First-principles data

formula  space group  method  formation energy [eV per atom]  measured
rubidium oxide  P6₃/mmc  PBEsol  -1.0  Rb2O (Fm-3m): formation enthalpy = -339 kJ/mol (298 K)